SevenNet-l3i5 (machine-learned potential) run on ordered Cs0.5Rb0.5BC7 (space group No. 8), neutral vacant boron site (Va_B), 36-atom cell, from the pure elements finished: formation energy = 6.1 eV
DFT (LDA) run on ordered Ta0.5Nb0.5Cr2C3 (space group No. 47) (remark: doubtful: it includes the strain energy of another functional's geometry) finished: energy of mixing from Ta5NbC6 and Cr5NbC6 in the Pmmm structure = 37.55 meV/atom